Calculated properties

alpha-quartz GeO$_{2}$ in P3$_{1}$21, #152, Al incorporated on the Ge sublattice adjacent to N incorporated on the O sublattice, charge +1, spin 1/2, about C1 symmetry, nucleus: N with 1 O at 1.33 Å, 1 Ge at 1.92 Å and 1 Al at 1.94 Å, part of the defect and with the most spin by HSE06 hybrid DFT → net p spin on the atom (in its PAW sphere) 0.443 electrons
alpha-quartz O$_{2}$Si, Hf incorporated on the Si sublattice adjacent to S incorporated on the O sublattice, charge -1, spin 1/2, about C1 symmetry, nucleus: O with 2 Si at 1.61 to 1.62 Å, 3.39 Å from the atom with the most spin by HSE06 hybrid DFT (remark: this charge is never the stable one) → net p spin on the atom (in its PAW sphere) 0.004 electrons
cubic Y2O3 in Ia-3, Si on Y's site, charge 0, spin 1/2, on the Y site with 6 O at a mean 2.28 Å, about C1 symmetry, nucleus: O with 4 Y at 2.23 to 2.30 Å, 4.26 Å from the atom with the most spin, mean of 2 alike by HSE06 hybrid DFT (remark: this charge is never the stable one) → net p spin on the atom (in its PAW sphere) 0.013 electrons
β-Ga$_{2}$O$_{3}$ in C2/m, #12, Li incorporated on the Ga sublattice adjacent to Sn incorporated on the Ga sublattice, charge +1, spin 1, on the Ga site with 4 O at a mean 1.84 Å and the Ga site with 6 O at a mean 2.00 Å, about Cs symmetry, nucleus: O with 3 Ga at 1.85 to 1.96 Å, 2.51 Å from the atom with the most spin, mean of 2 alike by HSE06 hybrid DFT → net p spin on the atom (in its PAW sphere) 0.102 electrons